Computed values

We ran MACE-MPA-0 (machine-learned potential) on orthorhombic In2Mg2I3BrCl2 (space group #69) (remark: doubtful: the cell and its end members may not have kept one structure) and found that its ΔE_mix vs. P4/mmm MgInBr2Cl and P4/mmm MgInI2Cl is 4.369 meV per atom.